Simulation summary

Calculations on the H interstitial neighboring Hf-site Ti (H_i–Ti_Hf) in ferroelectric orthorhombic hafnium oxide (charge 0, spin 1/2, about C1 symmetry, nucleus: Hf with 7 O at 2.05 to 2.30 Å, 3.37 Å from the atom with the most spin) with HSE (remark: the electron may be partly the host's own) yield a spin density integrated over the atom's Voronoi cell of 0.002 electrons and a d-orbital spin population in the atom's PAW sphere of 0.001 electrons.